DFT (r2SCAN) gives MoSi2 (C11b), (112)[1-10] symmetric tilt GB, Mo on Si site (substituting for Si on the boundary plane, one antisite atom per 0.82 nm²) (remark: not checked against measurements; the antisite atom relaxes over 1 Å off that site) a segregation energy from a substitutional site in bulk MoSi2 (negative if bound) of -2.63 eV.